## α-Ge, at 3 GPa
HSE results
calculated Eg^dir: 0.605 eV